1. Al2 Co1 Ni2 Ta1 in Amm2, No. 38: EAM (force field) (remark: without LO-TO splitting) highest optical phonon frequency at Γ 300 cm⁻¹
2. Si2N2O in Cmc21, +2.4% uniaxial strain along [100], other dimensions held: DFT-LDA (remark: without LO-TO splitting) highest optical phonon frequency at Γ 1038 cm⁻¹
3. ordered In0.75Al0.25N in P-43m, No. 215, on the lattice of Ga3AlN4: GGA-PBEsol (remark: without LO-TO splitting) highest optical phonon frequency at Γ 886 cm⁻¹
4. C1 Hg1 Se1 Si1, two-dimensional crystal: GGA-PBE (remark: without LO-TO splitting) highest optical phonon frequency at Γ 753 cm⁻¹